DFT-PBE gives the neutral Br vacancy in strontium hydride bromide (P4/nmm) (24-atom host supercell) a M_tot per cell of 1 μB and a maximum spin magnetic moment on a single atom of 0.021 μB. DFT-PBEsol predicts that a neutral In vacancy in Sc2InN3 (Immm) (30-atom cell) (remark: doubtful: the moment doesn't fit the electron count, so bands are partly filled on this k-mesh) has a M_tot per cell of 0.776 μB and a maximum spin magnetic moment on a single atom of 0.061 μB. DFT-PBEsol predicts that Mg incorporated on the Al sublattice in AlGaN₂ (P3m1) (substitution level 1/9) (remark: doubtful: the moment doesn't fit the electron count, so bands are partly filled on this k-mesh) has a M_tot per cell of 0.600 μB and a maximum spin magnetic moment on a single atom of 0.045 μB. DFT-PBE predicts that the neutral Cu interstitial in HZO (P4̄m2) (24-atom host supercell) (remark: doubtful) has a M_tot per cell of 0.000 μB and a maximum spin magnetic moment on a single atom of 0.000 μB.